Computed values

When a neutral F-site vacancy in RbFeGaF$_6$ (P312) (27-atom cell) is calculated with r²SCAN, the mean outward shift of the defect site's first shell of neighbours is -0.162 Å and the largest shift of a host atom is 1.147 Å.
When a Sc-for-Hf substitution in hafnium digermanide (P3$_2$12) (1 in 9) is calculated with BEEF-vdW (remark: doubtful: it includes the strain energy of another functional's geometry), the substitution energy is 0.04 eV.
We ran HISS on the (11-20) surface of V3Cr4 (R3m) (10.1 Å film) and found that its density of states within about 0.2 eV of the Fermi level is 0.618 states/eV per atom.
When PdNi$_7$Ge$_2$Si$_6$ (Pm) is calculated with MGGAC, the density of states within about 0.4 eV of the Fermi level is 0.282 states/eV per atom.
When a Pd-for-Cu substitution in Ti$_3$Co$_2$Cu$_3$ (P-62m) (1 in 9) is calculated with r²SCAN, the density of states within about 0.4 eV of the Fermi level is 0.616 states/eV per atom.
When a Ti-for-Hf substitution (8-fold site) in Hf$_5$Ge$_3$ (P6$_3$/mcm) (5% Ti) is calculated with r²SCAN, the density of states within about 0.4 eV of the Fermi level is 0.467 states/eV per atom.
When the (001) face of MnGa$_{12}$ (Im-3) (7.5 Å film) is calculated with HSE12s, the spin polarisation near the Fermi level is -4.31 % and the largest spin moment on one atom is 4.129 μB.
When MgY$_2$Ga$_2$ (P4/mbm) is calculated with HISS, the density of states within about 0.4 eV of the Fermi level is 0.535 states/eV per atom.
We ran r²SCAN on a neutral native Ir interstitial in Y$_2$IrNi$_3$As$_4$ (P-4m2) (30-atom cell, from the pure elements) (remark: doubtful: a label or description may not fit the structure that was computed) and found that its defect formation energy is 2.06 eV.
We ran r²SCAN+SOC on the (110) face of Mg$_5$Pd (P4/mmm) (9.1 Å film) and found that its work function is 3.79 eV.
When a neutral Al-site vacancy (next to 8 Al and 4 Cu) in TaCuAl$_6$ (P4/mmm) (32-atom cell, from the pure elements) is calculated with GGA-PBEsol, the defect formation energy is -0.05 eV.
When a Ca-for-Sc substitution (site 1 of 2) in bixbyite scandia (1 in 16) is calculated with SevenNet-0 (machine-learned potential), the substitution energy is 2.88 eV.
When the (010) surface of SrPdNiGa5 (Imm2) (14.2 Å film) is calculated with r²SCAN, the density of states within about 0.2 eV of the Fermi level is 0.395 states/eV per atom.
We ran HSE on Li2BaAs2 (I4/mmm) and found that its volume is 21.9 Å³/atom.
We ran PET-OMAD-S (machine-learned potential) on Y$_6$Rh$_5$Cu (Cmmm) and found that its energy of formation is -0.72 eV/atom.
When Ba$_2$Mg$_2$AsPO (Cmcm) is calculated with r²SCAN, the hole mass (harmonic mean over directions) is 0.595 m_e and the energy of mixing from Ba2Mg2As2O and Ba2Mg2P2O in the I4/mmm structure is 3.102 meV/atom.
When a neutral native Cd interstitial in Cd$_2$SeTe (P-4m2) (32-atom cell, from the pure elements) is calculated with GGA-PBEsol, the defect formation energy is 2.01 eV.
We ran vdW-DF-cx+U on a (001) film of La5P4As (about 11 Å thick ({110} on the underlying cubic axes), with Ce for the outermost La) and found that its net moment is 0.15 μB/atom.
When the (010) face of Mg$_2$HgS$_3$ (Fdd2) (12.1 Å film) is calculated with HSE, the computed smallest direct gap is 3.063 eV.
We ran r²SCAN on Ge substituting for C (site 1 of 2) in Si6C (R3m) (1 in 8) and found that its density of states within about 0.4 eV of the Fermi level is 0.063 states/eV per atom.
When an As-for-C substitution in B$_6$C (R-3m) (1 in 8) is calculated with GGA-PBEsol, the substitution energy is -0.16 eV.
We ran PBEsol+DMFT on RhPt$_4$Al$_5$ (P4/m) and found that its largest lasting moment of a d shell in the paramagnet is 0.073 μB and its largest instantaneous moment of a d shell is 1.109 μB.
When a Hg-for-Al substitution in Ga$_3$AlPAs$_3$ (Pc) (1 in 4) is calculated with GGA-PBEsol, the substitution energy is 1.28 eV.
When Ni substituting for Ge in α-quartz GeO2 (P3121) (16.7% Ni) is calculated with AM05+SOC, the net spin moment of the cell is 3.995 μB, the largest spin moment on one atom is 1.973 μB and the largest orbital moment on one atom, in size is 0.102 μB.
When a S-for-Te substitution in Sc$_7$Te (Cmcm) (1 in 4) is calculated with r²SCAN, the substitution energy is -1.02 eV.
When Bi3Sb9Se10Cl2Te6 (P1) (middle pair) is calculated with rVV10 (remark: doubtful), the interaction energy of the pair (negative for attraction) is 0.085 eV.
We ran HSE on a Cd-for-Tl substitution in K$_2$TlInO$_4$ (P2/m) (1 in 6) and found that its computed widest gap near the Fermi level is 1.677 eV, its computed gap between filled and empty levels is 0.775 eV, its net spin moment of the cell is 1 μB and its largest spin moment on one atom is 0.252 μB.
We ran HSE on the (100) face of Cs$_2$MoOBr$_5$ (I4mm) (3.7 Å film) and found that its ionization energy is 6.61 eV.
When a neutral Al-on-Sb antisite (site 1 of 3) in In$_2$Al$_3$Sb$_5$ (I-4m2) (30-atom cell, from the pure elements) is calculated with HSE (remark: doubtful: it includes the strain energy of another functional's geometry), the defect formation energy is 3.06 eV.
When a B-for-C substitution (site 2 of 5) in Zr$_2$Ta$_2$MoC$_5$ (Imm2) (1 in 15) is calculated with r²SCAN, the lattice constant a is 3.207 Å, the lattice constant b is 4.554 Å, the lattice constant c is 16.05 Å, the mean distance from the doped site to its 6 nearest neighbours is 2.290 Å and the change in volume per atom is 0.684 %.
When Ta3S4 (P63/m) is calculated with PET-OMat-S (machine-learned potential), the shear modulus (Hill average) is 54.63 GPa, the Young's modulus (Hill average) is 137.5 GPa, the elastic constant C11 is 147.7 GPa, the elastic constant C12 is 45.60 GPa, the elastic constant C13 is 72.25 GPa and the elastic constant C33 is 199.2 GPa.
We ran HSE on K$_2$PdS$_2$ (Immm) and found that its computed smallest direct gap is 2.846 eV.